When an ordered monolayer of the sulfonic acid C8H18O3S (R-SO3H → RSO3* + ½ H2, R = octyl) on bare (110)-oriented tungsten surface (1-molecule cell, 4.72 molecules/nm²) is calculated with rev-vdW-DF2 (remark: not checked against measurements), the reaction energy per molecule (from the uncoated surface and the gas, negative if favourable) is -3.10 eV, the reaction energy per area (from the uncoated surface and the gas, negative if favourable) is -14.6 eV/nm² and the work function of the uncoated surface is 5.09 eV.

When an ordered monolayer of the carboxylic acid C3H6O2 (R-COOH → RCOO* + ½ H2, R = ethyl) on bare (100)-oriented copper surface (2-molecule cell, 4.51 molecules/nm²) is calculated with r2SCAN+rVV10 on rev-vdW-DF2 geometries (remark: not checked against measurements), the reaction energy per molecule (from the uncoated surface and the gas, negative if favourable) is -1.31 eV and the work function of the uncoated surface is 4.65 eV.

We ran r2SCAN+rVV10 on rev-vdW-DF2 geometries on an ordered monolayer of the alcohol C12H26O (R-OH → RO* + ½ H2, R = dodecyl) on bare (0001)-oriented ruthenium surface (1-molecule cell, 3.97 molecules/nm²) (remark: not checked against measurements) and found that its reaction energy per molecule (from the uncoated surface and the gas, negative if favourable) is -1.83 eV and its work function of the uncoated surface is 5.17 eV.

When an ordered monolayer of the alkene C13H26 (Ge-H* + R-CH=CH2 → Ge-CH2CH2R*, R = undecyl) on H/Ge(100)-(2×1) (1 H on each dimer atom) (1-molecule cell, 3.13 molecules/nm²) is calculated with BEEF-vdW on rev-vdW-DF2 geometries (remark: not checked against measurements), the reaction energy per molecule (from the uncoated surface and the gas, negative if favourable) is -1.79 eV.

When an ordered monolayer of the phosphonic acid C12H24F3O3P (R-PO(OH)2 → RPO3H* + H*, R = 12,12,12-trifluorododecyl, H* on a surface anion) on clean alpha-Al₂O₃ (0001) (1-molecule cell, 2.56 molecules/nm²) is calculated with rev-vdW-DF2 (remark: not checked against measurements; protons moved, so the layer isn't quite the equation's product; includes a rearrangement of the surface), the reaction energy per molecule (from the uncoated surface and the gas, negative if favourable) is -5.18 eV and the reaction energy per area (from the uncoated surface and the gas, negative if favourable) is -13.2 eV/nm².

When an ordered monolayer of the alcohol C10H5F17O (R-OH → RO* + H*, R = 1H,1H,2H,2H-perfluorodecyl, H* on a surface anion) on bare monoclinic HfO2(-111) (3.44 molecules per nm², 3 per cell) is calculated with rev-vdW-DF2 (remark: not checked against measurements; protons moved, so the layer isn't quite the equation's product), the reaction energy per molecule (from the uncoated surface and the gas, negative if favourable) is -2.08 eV and the reaction energy per area (from the uncoated surface and the gas, negative if favourable) is -7.1 eV/nm².

We ran optB88-vdW on rev-vdW-DF2 geometries on an ordered monolayer of the silanetriol C8H20O3Si (O-H* + R-Si(OH)3 → O-Si(OH)2R* + H2O, R = octyl) on α-cristobalite SiO₂(101) surface with 4.9 single silanol groups per nm² (2-molecule cell, 4.9 molecules/nm²) (remark: not checked against measurements; the silanes aren't cross-linked) and found that its reaction energy per molecule (from the uncoated surface and the gas, negative if favourable) is -1.63 eV.

When an ordered monolayer of the thiol C11H25NS (R-SH → RS* + H*, R = 11-aminoundecyl, H* on a surface anion) on bare Cu2O(111) (4.84 molecules per nm², 3 per cell) is calculated with r2SCAN+rVV10 on rev-vdW-DF2 geometries (remark: not checked against measurements; a non-stoichiometric surface may be more stable; the molecules pull a cation off the surface, and may etch it), the reaction energy per molecule (from the uncoated surface and the gas, negative if favourable) is -2.78 eV.

When an ordered monolayer of the sulfonic acid C12H26O3S (R-SO3H → RSO3* + ½ H2, R = dodecyl) on bare (110)-oriented molybdenum surface (1-molecule cell, 4.77 molecules/nm²) is calculated with rev-vdW-DF2 (remark: not checked against measurements), the reaction energy per molecule (from the uncoated surface and the gas, negative if favourable) is -3.47 eV, the reaction energy per area (from the uncoated surface and the gas, negative if favourable) is -16.5 eV/nm² and the work function of the uncoated surface is 4.83 eV.

When an ordered monolayer of the alcohol C4H10O (R-OH → RO* + H*, R = butyl, H* on a surface anion) on clean TiO₂ anatase (101) (2-molecule cell, 3.45 molecules/nm²) is calculated with rev-vdW-DF2 (remark: not checked against measurements; protons moved, so the layer isn't quite the equation's product), the reaction energy per molecule (from the uncoated surface and the gas, negative if favourable) is -1.23 eV and the reaction energy per area (from the uncoated surface and the gas, negative if favourable) is -4.2 eV/nm².

We ran rev-vdW-DF2 on an ordered monolayer of the alcohol C10H5F17O (R-OH → RO* + H*, R = 1H,1H,2H,2H-perfluorodecyl, H* on a surface anion) on bare monoclinic WO₃(001) substrate (2-molecule cell, 3.69 molecules/nm²) (remark: not checked against measurements; protons moved, so the layer isn't quite the equation's product) and found that its reaction energy per molecule (from the uncoated surface and the gas, negative if favourable) is -1.87 eV and its reaction energy per area (from the uncoated surface and the gas, negative if favourable) is -6.9 eV/nm².

When an ordered monolayer of the carboxylic acid C13H26O2 (R-COOH → RCOO* + ½ H2, R = dodecyl) on unmodified TiN (100) surface (2-molecule cell, 4.48 molecules/nm²) is calculated with BEEF-vdW on rev-vdW-DF2 geometries (remark: not checked against measurements), the reaction energy per molecule (from the uncoated surface and the gas, negative if favourable) is -2.93 eV and the work function of the uncoated surface is 3.14 eV.